DFT results

We ran r²SCAN on Rh2Si on Si(110) and found that its interface energy E_int is 0.13 J/m^2.
We ran r²SCAN on Li in contact with β-Ga2O3 (010) and found that its interface energy E_int is -3.92 J/m^2.